Calculated properties

Within PBEsol on r2SCAN geometries, one impact of a neutral 15 eV Ar atom on free monolayer of h-BN (incident along the normal, on a line that passes 0.71 Å from B at the top and 0.73 Å from N at the top, slab at 0 K, at the moment of the greatest force on the projectile) (remark: not checked against measurements; one trajectory, not a mean) is found to have a potential energy (relative to the slab at rest and the projectile far away) of 6.77 eV.
One impact of a neutral 50 eV Ar atom on free sheet of graphene (incident at 75° from the normal, on a line that passes 1.77 Å from C at the top and 1.39 Å from C at the top, slab at 0 K, at the moment of the greatest force on the projectile) was studied in RPBE on r2SCAN geometries (remark: not checked against measurements; one trajectory, not a mean), where its potential energy (relative to the slab at rest and the projectile far away) equals 3.44 eV.
Within PBEsol on r2SCAN geometries, one impact of a neutral 25 eV Cl atom on pristine ruthenium (0001) surface (incident along the normal, on a line that passes 0.77 Å from Ru at the top and 1.30 Å from Ru 2.0 Å below the top, slab at 0 K, at the moment of the greatest force on the projectile) (remark: not checked against measurements; one trajectory, not a mean) is found to have a potential energy (relative to the slab at rest and the projectile far away) of 12.06 eV.
One impact of a neutral 25 eV Xe atom on fluorinated monoclinic HfO2(-111), with 18.3 F per nm² (incident along the normal, aimed at a point 0.1 Å from the highest Hf atom, on a line that passes 0.54 Å from F 1.8 Å above the top and 0.10 Å from Hf at the top, slab at 0 K, at the moment of the greatest force on the projectile) was studied in PBEsol on r2SCAN geometries (remark: not checked against measurements; one trajectory, not a mean), where its potential energy (relative to the slab at rest and the projectile far away) equals 12.16 eV.
One impact of a neutral 25 eV Ar atom on initially bare Si(100), with buckled dimers (p(2×2)), after adding 8.5 F per nm² (incident along the normal, aimed at a point 0.1 Å from the highest Si atom, on a line that passes 0.78 Å from F 1.4 Å above the top and 0.10 Å from Si at the top, slab at 0 K, at the moment of the greatest force on the projectile) was studied in r2SCAN (remark: not checked against measurements; one trajectory, not a mean), where its potential energy (relative to the slab at rest and the projectile far away) equals 7.52 eV.
One impact of a neutral 25 eV Ar atom on α-quartz SiO2(0001) with 9.7 geminal silanols per nm², after 6.3 exchanges per nm² of OH for F (incident along the normal, on a line that passes 0.42 Å from F at the top and 1.70 Å from H 0.1 Å below the top, slab at 0 K, at the moment of the greatest force on the projectile) was studied in r2SCAN+rVV10 on r2SCAN geometries (remark: not checked against measurements; one trajectory, not a mean), where its potential energy (relative to the slab at rest and the projectile far away) equals 9.25 eV.
One impact of a neutral 15 eV Ar atom on rearranged a-Si₃N₄ + F + NH system (incident along the normal, aimed at a point 0.1 Å from the highest Si atom, on a line that passes 0.69 Å from F 0.6 Å above the top and 0.10 Å from Si 0.8 Å below the top, slab at 0 K, at the moment of the greatest force on the projectile) was studied in PBEsol on r2SCAN geometries (remark: not checked against measurements; one trajectory, not a mean; a learned potential made the glass), where its potential energy (relative to the slab at rest and the projectile far away) equals 4.74 eV.
One impact of a neutral 75 eV Ar atom on pristine tungsten (110) surface (incident along the normal, on a line that passes 0.87 Å from W at the top and 0.84 Å from W 2.1 Å below the top, slab at 0 K, at the moment of the greatest force on the projectile) was studied in PBEsol on r2SCAN geometries (remark: not checked against measurements; one trajectory, not a mean), where its potential energy (relative to the slab at rest and the projectile far away) equals 38.62 eV.
One impact of a neutral 35 eV Ar atom on Cl-covered Si₀.₅Ge₀.₅(100)(2×1) (two Cl per dimer, one on each atom) (incident along the normal, aimed at a point 0.1 Å from the highest atom, which is Cl, on a line that passes 0.10 Å from Cl 2.0 Å above the top and 0.75 Å from Ge at the top, slab at 0 K, at the moment of the greatest force on the projectile) was studied in RPBE on r2SCAN geometries (remark: not checked against measurements; one trajectory, not a mean), where its potential energy (relative to the slab at rest and the projectile far away) equals 18.88 eV.
One impact of a neutral 50 eV Ar atom on uncovered alpha-Al₂O₃(0001) surface (incident along the normal, aimed at a point 0.1 Å from the highest Al atom, on a line that passes 0.10 Å from Al at the top and 1.61 Å from O 0.1 Å below the top, slab at 0 K, at the moment of the greatest force on the projectile) was studied in PBEsol on r2SCAN geometries (remark: not checked against measurements; one trajectory, not a mean), where its potential energy (relative to the slab at rest and the projectile far away) equals 23.23 eV.
One impact of a neutral 25 eV Ar atom on two-dimensional WSe₂ monolayer (incident along the normal, aimed at a point 0.1 Å from the highest atom, which is Se, on a line that passes 0.10 Å from Se at the top and 1.81 Å from W 1.7 Å below the top, slab at 0 K, at the moment of the greatest force on the projectile) was studied in r2SCAN+rVV10 on r2SCAN geometries (remark: not checked against measurements; one trajectory, not a mean), where its potential energy (relative to the slab at rest and the projectile far away) equals 17.16 eV.
One impact of a neutral 15 eV Ar atom on clean Ge(100) surface with the p(2×2) buckled-dimer reconstruction (incident along the normal, on a line that passes 1.00 Å from Ge 1.6 Å below the top and 1.57 Å from Ge 3.0 Å below the top, slab at 0 K, at the moment of the greatest force on the projectile) was studied in RPBE on r2SCAN geometries (remark: not checked against measurements; one trajectory, not a mean), where its potential energy (relative to the slab at rest and the projectile far away) equals 7.82 eV.